First-principles data

With r²SCAN, we obtain for bulk ZnO (P63mc) in which fluorine occupies 6.25% of the oxygen positions (impurity density 2.6×10²¹ cm⁻³) (neutral dopants in a periodic supercell, undoped r2SCAN lattice parameters, without SOC) (remark: the same calculation in HSE06 missed its lab check) a calculated bandgap shift of the undoped host with the same number of added electrons and a uniform compensating background of -0.057 eV, an optical gap widening in a charged cell of the undoped host with as many extra electrons and a uniform positive background of 1.958 eV, an optical effective mass of the undoped host with the same number of electrons added in a jellium background of 0.583 m0 and a bare free-carrier plasmon energy of the impurity-free host with the same number of added electrons in jellium of 2.50 eV. With r²SCAN, we obtain for SiGe:Al (F-43m, N_Al = 8.7×10²⁰ cm⁻³, 3.7% of Ge sites) (ordered alloy supercell, periodic charge-neutral doping, pristine r2SCAN lattice constants, SOC not included) (remark: the same calculation in HSE06 missed its lab check) a calculated Δ(EC − EV) of the pristine host with the same density p of jellium-compensated holes of 0.019 eV, a m*_opt (undoped host + jellium, same hole concentration) of 0.326 m0 and a ħω_p (unscreened, undoped host with jellium background, equal hole density) of 1.92 eV. With HSE06 on r2SCAN geometries, we obtain for 1.85 at.% Te-substituted Si (Fd-3m, impurity density 9.2×10²⁰ cm⁻³) (neutral dopants in a periodic supercell, undoped r2SCAN lattice parameters, without SOC) (remark: this method missed its lab check) a calculated bandgap shift of the undoped host with the same number of added electrons and a uniform compensating background of -0.061 eV, an optical effective mass of the undoped host with the same number of electrons added in a jellium background of 0.355 m0 and a bare free-carrier plasmon energy of the impurity-free host with the same number of added electrons in jellium of 2.67 eV. With HSE06 on r2SCAN geometries, we obtain for InGaZnO₄:Si (R3m, 11.1% substitution on the Zn site, [Si] = 1.4×10²¹ cm⁻³) (Ga and Zn ordered into separate layers, periodic impurities in the neutral charge state, lattice vectors from r2SCAN before doping, SOC off) (remark: this method missed its lab check) a calculated bandgap shift of the undoped host with the same number of added electrons and a uniform compensating background of -0.200 eV, an optical gap widening in a charged cell of the undoped host with as many extra electrons and a uniform positive background of 1.808 eV, an optical effective mass of the undoped host with the same number of electrons added in a jellium background of 0.593 m0 and a bare free-carrier plasmon energy of the impurity-free host with the same number of added electrons in jellium of 2.52 eV.